Calculated properties

r2SCAN meta-GGA predicts that Y8SnGe5 (I-4) has an Y 4d orbital occupancy per atom of 2.0, a barycentre of the filled part of the Y 4d band referenced to the Fermi energy of -2.35 eV, a Sn 5s orbital occupancy per atom of 1.3, a barycentre of the filled part of the Sn 5s band referenced to the Fermi energy of -7.60 eV, a Sn 5p orbital occupancy per atom of 3.2 and a barycentre of the filled part of the Sn 5p band referenced to the Fermi energy of -2.14 eV.

r2SCAN meta-GGA predicts that tetragonal ordered Zr₀.₅Ti₁.₅Mn (P4/mmm) has a Zr 4d orbital occupancy per atom of 3.3, a barycentre of the filled part of the Zr 4d band referenced to the Fermi energy of -1.33 eV, a Ti 3d orbital occupancy per atom of 2.9, a barycentre of the filled part of the Ti 3d band referenced to the Fermi energy of -1.64 eV, a Mn 3d orbital occupancy per atom of 6.0 and a barycentre of the filled part of the Mn 3d band referenced to the Fermi energy of -1.61 eV.

r²SCAN+rVV10 gives C19H17NS2 (P-1) a C 2p orbital occupancy per atom of 2.8, a centre of gravity of the occupied C 2p states with respect to the top of the valence band of -4.98 eV, a H 1s orbital occupancy per atom of 0.7, a centre of gravity of the occupied H 1s states with respect to the top of the valence band of -5.97 eV, a N 2p orbital occupancy per atom of 3.6 and a centre of gravity of the occupied N 2p states with respect to the top of the valence band of -3.66 eV.

r2SCAN meta-GGA predicts that tetragonal La₂Ni₃RhSb₄ (P4̄m2) has a La 5d orbital occupancy per atom of 2.3, a barycentre of the filled part of the La 5d band referenced to the Fermi energy of -2.71 eV, a La 4f orbital occupancy per atom of 0.2, a barycentre of the filled part of the La 4f band referenced to the Fermi energy of -1.77 eV, a Ni 3d orbital occupancy per atom of 9.0 and a barycentre of the filled part of the Ni 3d band referenced to the Fermi energy of -1.97 eV.

r2SCAN meta-GGA predicts that monoclinic Y₂Ni₆Ga (C2/m) has an Y 4d orbital occupancy per atom of 2.3, a barycentre of the filled part of the Y 4d band referenced to the Fermi energy of -2.61 eV, a Ni 3d orbital occupancy per atom of 8.9, a barycentre of the filled part of the Ni 3d band referenced to the Fermi energy of -1.85 eV, a Ga 4s orbital occupancy per atom of 1.2 and a barycentre of the filled part of the Ga 4s band referenced to the Fermi energy of -7.43 eV.

r2SCAN meta-GGA gives orthorhombic VMo (Imma) a V 3d orbital occupancy per atom of 3.9, a barycentre of the filled part of the V 3d band referenced to the Fermi energy of -1.61 eV, a Mo 4d orbital occupancy per atom of 5.4 and a barycentre of the filled part of the Mo 4d band referenced to the Fermi energy of -2.29 eV.

r2SCAN meta-GGA gives tetragonal Y₂CoPt₃Si₄ (P4̄m2) an Y 4d orbital occupancy per atom of 2.2, a barycentre of the filled part of the Y 4d band referenced to the Fermi energy of -2.91 eV, a Co 3d orbital occupancy per atom of 7.9, a barycentre of the filled part of the Co 3d band referenced to the Fermi energy of -2.04 eV, a Pt 5d orbital occupancy per atom of 8.9 and a barycentre of the filled part of the Pt 5d band referenced to the Fermi energy of -4.79 eV.

r2SCAN meta-GGA predicts that monoclinic Cu₄AuAl (C2/m) has a Cu 3d orbital occupancy per atom of 9.8, a barycentre of the filled part of the Cu 3d band referenced to the Fermi energy of -3.13 eV, an Au 5d orbital occupancy per atom of 9.7, a barycentre of the filled part of the Au 5d band referenced to the Fermi energy of -5.55 eV, an Al 3p orbital occupancy per atom of 2.8 and a barycentre of the filled part of the Al 3p band referenced to the Fermi energy of -4.14 eV.

r2SCAN meta-GGA gives tetragonal BaIn₂Ge₂ (I4/mmm) a Ge 4s orbital occupancy per atom of 1.5, a barycentre of the filled part of the Ge 4s band referenced to the Fermi energy of -8.07 eV, a Ge 4p orbital occupancy per atom of 2.9 and a barycentre of the filled part of the Ge 4p band referenced to the Fermi energy of -2.66 eV.

r2SCAN meta-GGA predicts that BaIrCu2 (R3m) has a Ba 5p orbital occupancy per atom of 6.0, a barycentre of the filled part of the Ba 5p band referenced to the Fermi energy of -13.83 eV, an Ir 5d orbital occupancy per atom of 8.5, a barycentre of the filled part of the Ir 5d band referenced to the Fermi energy of -2.28 eV, a Cu 3d orbital occupancy per atom of 9.7 and a barycentre of the filled part of the Cu 3d band referenced to the Fermi energy of -3.01 eV.

r2SCAN meta-GGA predicts that La4Pt2Au3 (P-3m1) has a La 5d orbital occupancy per atom of 2.2, a barycentre of the filled part of the La 5d band referenced to the Fermi energy of -2.69 eV, a La 4f orbital occupancy per atom of 0.2, a barycentre of the filled part of the La 4f band referenced to the Fermi energy of -2.46 eV, a Pt 5d orbital occupancy per atom of 8.9 and a barycentre of the filled part of the Pt 5d band referenced to the Fermi energy of -3.38 eV.

r²SCAN+U gives triclinic Ni₂CrV₃(PO₄)₆ (P1) a Ni 3d orbital occupancy per atom of 8.2, a centre of gravity of the occupied Ni 3d states with respect to the top of the valence band of -4.59 eV, a Cr 3d orbital occupancy per atom of 4.0, a centre of gravity of the occupied Cr 3d states with respect to the top of the valence band of -3.29 eV, a V 3d orbital occupancy per atom of 3.0 and a centre of gravity of the occupied V 3d states with respect to the top of the valence band of -3.89 eV.

r²SCAN+rVV10 gives tetragonal Rb₂KZnCl₅ (I4/mcm) a Cl 3p orbital occupancy per atom of 5.7 and a centre of gravity of the occupied Cl 3p states with respect to the top of the valence band of -1.33 eV.

r2SCAN meta-GGA gives rhombohedral LaRh₂PdGa₄ (R3̄m) a La 5d orbital occupancy per atom of 2.1, a barycentre of the filled part of the La 5d band referenced to the Fermi energy of -2.04 eV, a La 4f orbital occupancy per atom of 0.1, a barycentre of the filled part of the La 4f band referenced to the Fermi energy of -1.36 eV, a Rh 4d orbital occupancy per atom of 8.4 and a barycentre of the filled part of the Rh 4d band referenced to the Fermi energy of -2.66 eV.

r²SCAN+rVV10 predicts that monoclinic K₂PbCeS₄ (P2/m) has a K 3p orbital occupancy per atom of 6.0, a centre of gravity of the occupied K 3p states with respect to the top of the valence band of -13.32 eV, a Pb 6s orbital occupancy per atom of 1.9, a centre of gravity of the occupied Pb 6s states with respect to the top of the valence band of -6.36 eV, a Pb 6p orbital occupancy per atom of 1.5 and a Ce 5d orbital occupancy per atom of 2.1.

r2SCAN meta-GGA predicts that orthorhombic MnIn₂IO₈ (Cmmm) has an I 5p orbital occupancy per atom of 1.4, a centre of gravity of the occupied I 5p states with respect to the top of the valence band of -7.37 eV, an O 2p orbital occupancy per atom of 4.9 and a centre of gravity of the occupied O 2p states with respect to the top of the valence band of -3.29 eV.